DFT results

Formula, Symmetry, Case, Method, Result
MgSc2V2Cd, Cmmm, +1.6% biaxial strain in the (001) plane, PBEsol, longest center-to-vertex distance in the V coordination polyhedron 2.872 angstrom; (001) out-of-plane strain -1.939 %
VSnS4, C2/m, +0.8% uniaxial strain along [001], PBE+D3(BJ), longest center-to-vertex distance in the V coordination polyhedron 2.398 angstrom; mean transverse strain ε_trans -0.309 %
orthorhombic NbTaV₂O₈, #71, -, PBE, longest center-to-vertex distance in the V coordination polyhedron 2.037 angstrom